Calculated properties

At the CCSD(T)//ωB97X-D3(BJ) level, gaseous ScCl3(AsH3) (name: (arsine)trichloroscandium) (remark: not checked against measurements) shows a vertical IE of 11.18 eV, an adiabatic ionization energy (AIE) of 10.03 eV, an electron affinity (vertical) of 0.23 eV, an electron affinity (adiabatic) of 0.98 eV and an anion vertical electron detachment energy (VEDE) of 1.55 eV.
At the CCSD(T)//ωB97X-D3(BJ) level, gaseous Hf(NH3) (name: amminehafnium) (remark: not checked against measurements; spin-contaminated) shows a vertical IE of 5.37 eV and an adiabatic ionization energy (AIE) of 5.30 eV.
According to PBE0-D3(BJ)//ωB97X-D3(BJ), gaseous Mn(O2CH)2 (name: bis(formato)manganese) (remark: not checked against measurements) has a vertical IE of 10.14 eV and an adiabatic ionization energy (AIE) of 8.72 eV.
At the B2GP-PLYP-D3(BJ)//ωB97X-D3(BJ) level, gaseous MoF(NH2) (name: amidofluoromolybdenum) (remark: not checked against measurements) shows a vertical IE of 8.04 eV and an adiabatic ionization energy (AIE) of 7.70 eV.